DFT results

an O vacancy near the interface of amorphous HfO2 on amorphous Al2O3, 1.9 Å into the amorphous HfO2 from interface 1 / HISS (remark: one site in one model; the defect moves or rebonds away from this site; a lower structure may be missing; the same calculation in HSE06 missed its lab check) / (+2/-2) charge transition level above the VBM of amorphous HfO2: 5.26 eV